DFT results

ruthenium rhodium phosphide RuRhP [F$\bar{4}$3m]; PET-OMat-S (machine-learned potential); atomic volume 14.2 Å^3/atom